DFT results

1. Ag8Hg16In7IrSe32 (P1, #1): r²SCAN+rVV10 net spin moment 0.00 μB per atom
2. CsK2ScV2O8 (P-3m1, #164), (0001)-oriented surface: r²SCAN γ_surf 0.35 J m-2